Computed values

r2SCAN+rVV10 run on vitreous GeO2, reaction Ge-O + HCl → Ge-Cl + H-O of one molecule with one Ge-O bond, once reacted, at one 1.74-Å bond, selected as giving a low product energy, whose attacked Ge carries 4 O and whose leaving O carries 2 Ge set at 136° to the bond (remark: a learned potential made the glass; the attacked bond doesn't fully break) finished: Bader atomic charge Q of the attacked germanium centre = 2.41 e, Bader effective charge of the departing O atom = -1.30 e, q_Bader(Cl of the molecule) = -0.52 e, Bader charge of the transferred hydrogen = 0.69 e
r2SCAN+rVV10 run on vitreous GeSe, reaction Ge-Ge + H2O → Ge-OH + H-Ge of one molecule with one Ge-Ge bond, at one 2.59 Å bond picked for a low transition state and for a low product, with the attacked Ge bonded to 2 Se and 1 Ge, and the leaving Ge to 3 Se and 1 Ge at angles of 107°, 116° and 122° to the bond, at the transition state (remark: a learned potential made the glass; the highest of 2 saddles) finished: Bader atomic charge Q of the attacked germanium centre = 0.85 e, Bader effective charge of the departing Ge atom = 0.64 e, q_Bader(O of the molecule) = -1.31 e, Bader charge of the transferred hydrogen = 0.63 e